DFT results

r2SCAN+rVV10 gives the etch step (*Si)2(*SiH)GeH → the surface without it + GeH2(g) (GeH2 leaving, with its neighbour's H) on Si0.5Ge0.5(100)-(2×1), with one H on each dimer atom (at the Ge that starts bonded to H at 1.54, Si at 2.40, Si at 2.41 and Si at 2.44 Å, whose 2.41 Å bond breaks, whose 2.40 Å bond breaks, whose 2.44 Å bond breaks, 1.22 nm² cell) (remark: this method missed its lab check on barriers; for the first to leave a perfect terrace; one random arrangement of the alloy; other bonds change too; the products lie above the transition state; the saddle covers only part of the step) a largest forward energy span between any two states of the reaction profile, including desorption of 5.90 eV.